{"compound": "amorphous In-Zn oxide (In:Zn = 1:3)", "system": "O atom (bonded to 2 In and 2 Zn at 1.92 to 2.43 Å), defect-free, quenched sample 3", "method": "HSE06 on r2SCAN geometries", "remark": "such values missed their lab check; a learned potential made the glass", "¹⁷O NMR quadrupolar coupling parameter C_Q [MHz]": -2.54}
{"compound": "AlN(0001), with NH2 on three in four of the top Al atoms and NH3 on the rest", "system": "MoO2Cl2 adsorbed, 1.00 nm² cell", "method": "optB88-vdW//r2SCAN+rVV10", "remark": "not checked against measurements; includes a surface proton's move; the polar slab has an unscreened field", "non-dissociative adsorption energy (negative if bound) [eV]": -0.75}
{"compound": "gaseous AlH2(vinyl)", "system": "name: dihydrido(vinyl)aluminium", "method": "ωB97M-V//ωB97X-D3(BJ)", "remark": "not checked against measurements", "ionisation energy (vertical) [eV]": 10.38, "adiabatic ionization energy (AIE) [eV]": 9.31, "EA_adiab [eV]": 0.20, "vertical detachment energy of the anion [eV]": 0.78}
{"compound": "wz-AlN:Mg,Ta with 16.7% Mg and 8.33% Ta as percentages of all cation sites", "system": "(0001) film, εxx = εyy = +3%, single SQS cell (Al₃₆Mg₈Ta₄N₄₈)", "method": "r2SCAN+rVV10", "effective coordination of Al atoms": 3.9, "mean bond length at Al sites [Å]": 1.917, "effective coordination of Mg atoms": 4.0, "mean bond length at Mg sites [Å]": 2.082, "effective coordination of Ta atoms": 3.9, "mean bond length at Ta sites [Å]": 1.960}
{"compound": "iridium", "space_group": "Fm3̄m", "system": "self-supporting film (orientation (100), thickness 1.16 nm), slab of 6 atomic layers, ordered H adlayer (6.7 atoms/nm²) on the top surface, 300 K, transport along [001]", "method": "DFT-r2SCAN", "remark": "not checked against measurements", "width-normalised Sharvin conductance GSh/W [G₀/nm]": 21.5, "ballistic conductance per unit area [×10¹⁵ S/m²]": 1.44, "ballistic conductance per unit area normalised by its bulk value": 0.714, "conductivity relative to bulk at the same constant relaxation time": 0.501, "ballistic conductance relative to the clean film along the same crystal direction": 0.834}
{"compound": "Σ59 (553)[1-10] symmetric tilt grain boundary in rock-salt ZrN", "method": "r2SCAN + Landauer transport", "remark": "this method missed its lab check on pure metals' clean boundaries; may not be converged", "areal resistance [fΩ m²]": 1.87, "average electron reflection coefficient [%]": 68.4, "Landauer conductance divided by cross-sectional area [×10¹⁵ S/m²]": 0.3662}
{"compound": "diamond cubic elemental silicon", "system": "C interstitial, charge +1, C2v symmetry, local vibrational mode: the highest of 2, mainly a stretch of Si-C", "method": "PBEsol at r2SCAN's lattice", "harmonic frequency calculated in the 64-atom host supercell [cm-1]": 842}
{"compound": "reaction 13 Al(CH3CH(CH2)CH3)3(g) + 9/2 [Cu(Me-amd)]2(g) → Cu9Al4(s) + 9 Al(CH3CH(CH2)CH3)2(Me-amd)(g) + 21 CH3C(CH2)CH3(g) + 21/2 H2(g)", "system": "Me-amd: N,N'-dimethylacetamidinate", "method": "RPBE//rev-vdW-DF2", "remark": "this method missed its lab check, putting depositions too far uphill", "electronic energy of reaction [eV]": -7.65, "thermodynamic driving force as ΔG of reaction at 200 °C, each gas at 1 bar [eV]": -26.93, "thermodynamic driving force as ΔG of reaction at 300 °C, each gas at 1 bar [eV]": -30.35, "thermodynamic driving force as ΔG of reaction at 400 °C, each gas at 1 bar [eV]": -33.79}
{"compound": "first transition state in the aqueous cleavage of the Si-F bond of Si(OSiH3)(OH)2-F (a cluster model of fluorinated SiO2) by water", "system": "3 further explicit waters, in pure water, associative path; at this point: Si-O forms", "method": "B3LYP-D4/C-PCM", "interatomic distance r(Si-F) for the bond to the departing group [Å]": 1.656, "imaginary frequency magnitude [cm-1]": 123, "length of the forming Si–O bond [Å]": 2.223, "attack angle relative to the bond to the leaving group [degrees]": 178}
{"compound": "(1,3-cyclohexadiene)(methylcyclopentadienyl)iridium adsorbed on α-cristobalite SiO2(101) with 4.9 single silanols per nm²", "system": "coverage 0.61 per nm², intact", "method": "r2SCAN+rVV10", "adsorption-induced deformation energy of the surface [eV]": 0.15, "energy cost of distorting the adsorbate from its free geometry to its adsorbed geometry [eV]": 0.03, "interaction energy of the deformed adsorbate and surface [eV]": -1.10, "non-local dispersion part of the adsorption energy [eV]": -0.51}
{"compound": "InGaZnO₄ quenched into the amorphous state at 270 K ps⁻¹", "system": "Zn atom (bonded to 4 O; 3.82 Å from the defect) at interstitial H (charge +1; as a hydroxyl; nearest metals Ga at 2.3 Å, Zn at 2.5 Å, Zn at 2.6 Å, Ga at 2.6 Å and Zn at 2.8 Å)", "method": "DFT-r2SCAN", "remark": "such values missed their lab check; a learned potential made the glass; includes a lasting rearrangement of the glass; the sign means little, as η is near 1", "zinc-67 quadrupolar coupling C_Q [MHz]": -23.1, "quadrupolar asymmetry parameter ηQ": 0.98}
{"compound": "gas-phase ion-pair dissociation e⁻ + AsOBr₃ → AsOBr₂⁺ (rearranged) + Br⁻ + e⁻", "method": "PBE0-D3(BJ)//ωB97X-D3(BJ)", "remark": "not checked against measurements", "thermochemical threshold Eth(0 K) [eV]": 8.04}
{"compound": "β-phase Si₃N₄(0001) with surface group densities of 6.0 nm⁻² (NH₂) and 6.0 nm⁻² (NH)", "system": "reaction N-SiH(NMe2)2* + H → N-SiH(NMe2)(NMeCH2)* + H2 (hydrogen abstraction by a radical; following N-H* + SiH(NMe2)3 → N-SiH(NMe2)2* + HNMe2; the grafted Si is bonded to one NH of the surface), cell cross-section 1.50 nm² parallel to the surface", "method": "RPBE//r2SCAN+rVV10", "remark": "not checked against measurements", "activation energy with respect to the adsorbed reactant [eV]": -0.02, "ETS − E(separated reactants) [eV]": -0.02, "reverse reaction barrier relative to the adsorbed product state [eV]": 0.61, "effective energy barrier including the desorption step (largest climb from any state to any later state) [eV]": 0.01}
{"compound": "unsupported 4-cation-layer Hf₀.₅Zr₀.₅O₂ (001) slab cleaved from the antipolar Pbca phase", "system": "Miller indices referred to a 10.0 × 5.2 × 5.1 Å cell, alternating Hf and Zr planes, clean surface", "method": "r2SCAN on r2SCAN+rVV10 geometries", "remark": "not checked against measurements", "surface energy (mean of both faces) [J/m2]": 1.86, "energy measured from that of the bulk P21/c monoclinic structure [meV per cation]": 803.0, "parent-crystal ΔE vs. bulk monoclinic (P21/c) [meV per cation]": 41.3, "absolute electrostatic potential energy difference between the vacuum regions on either side of the slab [eV]": 0.00}
{"compound": "(2×2)-O_hcp/Ru(0001) at θ_O = 0.25", "system": "surface Ru atom (bonded to O and 9 Ru, and to Cl of the adsorbate; 1.1 Å below the adsorbate-free surface's top heavy atom; one of 2 alike) beside reacted SnCl4 (split into Cl3Sn (on O and Ru) and Cl (on Ru)), surface concentration Γ = 0.99 nm⁻²", "method": "RPBE ΔSCF on r2SCAN+rVV10 geometries", "remark": "its lab check passed, but had no case like this; other products may be lower", "Fermi-referenced Ru 3d5/2 XPS binding energy calibrated to a single measured peak [eV]": 280.13, "XPS chemical shift of Ru 3d5/2 from the substrate component [eV]": 0.13}
{"compound": "gas-phase dissociative ionization e⁻ + Zr(NHMe)(OMe)3 → Zr(NHMe)(OMe)2 + OCH3⁺ (rearranged) + 2 e⁻", "method": "PBE0-D3(BJ)//ωB97X-D3(BJ)", "remark": "not checked against measurements", "thermochemical threshold Eth(0 K) [eV]": 11.99}